Calculated properties

When triclinic Nb2O5 (P-1) (at p = 8 GPa) is calculated with DD-RSH-CAM, the theoretical band gap is 4.25 eV. As measured, Nb2O5 (amorphous) at ambient pressure has a band gap of 3.4 eV. We ran r2SCAN on orthorhombic Ba4CuPdSi6 (Fmm2) and found that its lowest optical phonon at the zone centre (negative if imaginary) is 69.66 cm⁻¹. When monoclinic C6H10Br2N2Pt (P2_1/c) (at p = 4 GPa) is calculated with HSE06+D3 (remark: doubtful), the electron effective mass is 6.01 m_e. We ran PBEsol+D3(BJ) on tetragonal CBrN (I4mm) (at p = 4 GPa) and found that its volume is 18.5 Å³/atom. We ran rev-vdW-DF2 on monoclinic TaVSe4 (P2/m) and found that its magnetic moment is 0.20 μB/atom. We ran AK13 on monoclinic ZnWS4 (C2/c) (remark: doubtful) and found that its hole mass (harmonic mean over directions) is 0.388 m_e. We ran HSE06+D3 on trigonal CaAt2 (P-3m1) and found that its theoretical band gap is 3.91 eV. We ran LDA on trigonal Na3CrCl6 (P-31c) and found that its magnetic moment is 0.30 μB/atom. When triclinic C32H26P2O4 (P-1) is calculated with rVV10, the lowest optical phonon at the zone centre (negative if imaginary) is 42.77 cm⁻¹. When rhombohedral MgZnPbVO6 (R3) is calculated with r2SCAN, the formation energy is -2.03 eV/atom. When MgCd4SeTe4 (R3m) is calculated with r2SCAN, the volume is 33.7 Å³/atom. We ran SCAN on rhombohedral KLiAuAs (R3m) (with the lattice vectors of KLiTlAs) and found that its density of states within about 0.2 eV of the Fermi level is 0.155 states/eV per atom and its mean Fermi velocity is 4.635 10⁵ m/s.